Calculated properties

Formula, Symmetry, Method, Calculated VBM–CBM gap [eV]
SrIrTeO6, P-31c, hybrid DFT (HSE06), 1.8
AgSb2Se3Te, "R-3m, no. 166", r²SCAN+rVV10, 0.0
C6H6ClN3O2, "Pc, no. 7", hybrid DFT (HSE06), 4.2
F6FeHf, "Immm, no. 71", hybrid DFT (HSE06), 4.1
alpha-lithium ditellurite, -, r²SCAN+rVV10, 3.5
HLiNNa, "Pnma, no. 62", hybrid DFT (HSE06), 2.2
Co3Rh2, "C2/m, no. 12", DFT (r2SCAN), 0.0
Ba2IrO6Sr, "Fm-3m, no. 225", hybrid DFT (HSE06), 1.8
CoCuNi14, "Amm2, no. 38", hybrid DFT (HSE06), 0.0
Mg3N4Tc, "Pmn21, no. 31", DFT (r2SCAN), 0.0
Ag3O4Ru, "P4122, no. 91", hybrid DFT (HSE06), 1.6
CdCl6PbZn, "P-31c, no. 163", r²SCAN+rVV10, 3.9